First-principles data

1. TiNbMoGa (P4mm, no. 99): PET-OMat-S (machine-learned potential) (remark: without LO-TO splitting) highest Γ-point phonon frequency 265 cm⁻¹
2. YAlO3 (yttrium monoaluminate) (P2_1/m, no. 11): mTASK m_h* (harmonic average over directions) 2.086 m_0
3. La2O2S (lanthanum oxysulphide) (Pnnm, no. 58): HSE06 calculated band gap 3.91 eV
4. BeCd3SeTe3 (P3m1): TASK CBM effective mass 0.18 m_0
5. Sr2Mg2SiGe (P4mm, no. 99), -2.25% uniaxial strain along [110]: TM calculated band gap 0.00 eV
6. SrMgLaIn (P4mm, no. 99): HSE06 formation energy from the elements -0.33 eV per atom
7. RbNbSe3 (Cmc21), on the lattice of RbNbS3: PBEsol calculated band gap 0.00 eV
8. TiCr5 (C2/m): HSEsol mean atomic volume 11.5 Å3/atom
9. SrHfV2O8 (C2/m, no. 12): CHGNet 0.3.0+D3(BJ) (machine-learned potential) mean atomic volume 15.4 Å3/atom
10. SrSi2 (strontium disilicide) (P6_3mc, no. 186): HISS+SOC electronic DOS in a window of about ±0.2 eV centered on the Fermi energy 0.088 states/eV per atom
11. NbWGe2Si2 (P4mm, no. 99): PBEsol elastic stiffness coefficient c33 401.9 GPa, elastic stiffness coefficient c44 186.6 GPa, directionally averaged bare plasma frequency 3.692 eV, in-plane Drude plasma frequency 4.284 eV, c-axis Drude plasma frequency 2.047 eV, orientation-averaged ρλ product 21.60 10⁻¹⁶ Ω m²
12. InGeSb (P6_3mc, no. 186): LDA electronic DOS in a window of about ±0.2 eV centered on the Fermi energy 0.441 states/eV per atom
13. Al2CO (aluminium monoxycarbide) (I-42d, no. 122): WC CBM effective mass 0.37 m_0
14. TeSe3O (P1, no. 1), +1% biaxial strain in the (010) plane: AM05 calculated band gap 1.30 eV
15. RbSr2O6At (R-3, no. 148): r2SCAN (remark: without LO-TO splitting) highest Γ-point phonon frequency 660 cm⁻¹
16. MgZn3O4 (P-4m2, no. 115): r2SCAN (remark: without LO-TO splitting) highest Γ-point phonon frequency 615 cm⁻¹